First-principles data

Q: What does DFT (r2SCAN) give for Sb-doped Si3Ge (P-4m2, 1.04% of Si sites substituted, 3.8×10²⁰ cm⁻³) (ordered alloy, periodic neutral dopants, site beside 2 Si and 2 Ge, undoped r2SCAN lattice, site symmetry mm2, no SOC) (remark: not checked against measurements; another form is close in energy, and other methods may prefer it)?
A: The doped-to-undoped band velocity ratio at the Fermi surface, corrected for supercell band folding is 1, the spectral weight retained by the unfolded band at EF is 99 %, the antimony admixture in the band at the Fermi energy is 2.5 % and the wavefunction weight of the undoped band on the replaced atom at kF is 0.7 %.

Task: estimate the r²SCAN on r²SCAN+rVV10 geometries result for a Si atom (bonded to 2 H and N, and to 2 O of the surface) of intact adsorbed SiH3(NiPr2) on hydroxylated (-111) surface of monoclinic ZrO2 with 4.5 bridging OH groups per nm² (0.75 nm⁻² coverage) (remark: a bond of the surface opens).
Answer: ground-state q_Bader(Si) 2.96 e, Bader charge on core-ionised Si, counting the hole's positive charge 2.53 e and increase in the adsorbate's Bader electron population with the core hole (an overestimate of the charge transfer) 0.60

Q: What does HSE06 on r²SCAN geometries give for an O atom (bonded to 2 In and 1 Ga; 2.66 Å from the defect) at an O vacancy holding one H (charge -1; as H on metal; the missing O was bonded to 1 In, 2 Ga and 1 Zn; nearest metals Ga at 1.8 Å, In at 1.9 Å, Ga at 2.3 Å, Zn at 2.3 Å and Ga at 3.5 Å) in amorphous In-Ga-Zn oxide (In:Ga:Zn = 3:2:1) (remark: such values missed their lab check; a learned potential made the glass; metals trap two of the electrons, and in HSE06 such forms are almost never as stable as charge +1)?
A: The ¹⁷O C_Q is 5.42 MHz.

Q: What does ωB97M-V//ωB97X-D3(BJ) give for the gas-phase dissociation ScCl2(OtBu) → ScCl(OtBu) + Cl (remark: not checked against measurements)?
A: The D_0 is 5.25 eV.

Task: estimate the hybrid DFT (HSE06) result for an O vacancy near the interface of monoclinic HfO2 with its (001) face on amorphous SiO2 (0.5 Å into the monoclinic HfO2 from interface 2, total charge 0, reaction: the O vacancy + H2 → 2 H on its cations) (remark: one path at one site in one model; not checked against measurements).
Answer: ETS − EFS 2.41 eV

Q: What does DFT (PBEsol) give for O diffusion along the Σ5 (001) twist grain boundary in bcc Mo (remark: the same calculation in r2SCAN missed its lab check)?
A: The Q along [310] (formation + migration) is 1.02 eV and the Q along [-130] (formation + migration) is 1.02 eV.

Q: What does ωB97X-D3(BJ) give for the transition state of the gas-phase ligand exchange SiHCl2CH2CH3 + Zn(C2H5)2 → SiCl2(CH2CH3)2 + ZnH(C2H5) (singlet path)?
A: The interatomic distance R(Zn-H) of the incipient bond is 1.70 Å and the Zn–H Mayer bond order (forming bond) is 0.43.

Q: What does r²SCAN+rVV10 give for SiMe2(NMe2)2 adsorbed on hydroxylated monoclinic HfO2(001), with 7.6 bridging OH per nm² (adsorbed without dissociation, 0.95/nm²)?
A: The adsorbate net charge from Bader analysis is 0.07 e and the adsorption-induced vacuum level shift is -0.61 eV.

Q: What does DFT (PBEsol) give for a single Co adatom on two layers of pseudomorphic Ru on Rh(111) (remark: the added element's arrangement is assumed)?
A: The dTS(ad–Ru), shortest, lowest-barrier hop is 2.29 Å, the height above the topmost atom of the clean surface at the saddle point of the lowest-barrier hop is 1.78 Å, the atoms-in-molecules (AIM) charge at the saddle point of the minimum-barrier hop is 0.13 e and the adatom spin moment magnitude (Hirshfeld) at the lowest-barrier hopping saddle point is 1.82 μ_B.

Task: estimate the HSE06 on r²SCAN geometries result for an O atom (of a hydroxyl; neighbours Ga at 1.91 Å (which has 5 O), Zn at 2.00 Å (4 O), Zn at 2.10 Å (5 O); H at 1.102 Å; 1.1 Å from the defect) at interstitial H (charge -1; as a hydroxyl; nearest metals Ga at 2.3 Å, Zn at 2.4 Å, In at 2.7 Å, Zn at 2.8 Å and In at 2.9 Å) in amorphous In-Ga-Zn oxide (In:Ga:Zn = 5:1:3) (remark: such values missed their lab check; a learned potential made the glass; it may ionize in a larger cell; metals trap two of the electrons, and in HSE06 such forms are almost never as stable as charge +1; includes a lasting rearrangement of the glass).
Answer: ¹⁷O C_Q 3.01 MHz and asymmetry parameter η of the electric field gradient tensor 0.18

Q: What does ωB97M-V/C-PCM//B3LYP-D4 give for the aqueous cleavage of the Si-Si bond of SiH(OSiH3)2-SiH3 (a cluster model of silicon's native oxide) by HF with H3O⁺ (associative reaction path, 1 M etchant as a preformed complex, 3 added explicit waters) (remark: this method missed its lab check; the change with temperature is unreliable)?
A: The log10 k (Eyring, per bond, k in s⁻¹, 80 °C, 1 M preassociated etchant) is -10.3.

Q: What does r²SCAN+rVV10 on r²SCAN geometries give for the recoil ejection of Al from the surface of O-modified Al(111) (7.3 O nm⁻² added to the bare surface) (Al launched straight out along the surface normal, 8×Al-Al + 2×Al-O bonds, 0.70 Å under the highest atom, A = 0.83 nm², T = 0 K) (remark: the same calculation in r2SCAN missed its lab check on differences between elements' cohesive energies)?
A: The unrelaxed removal energy of neutral Al (all atoms fixed) is 6.53 eV.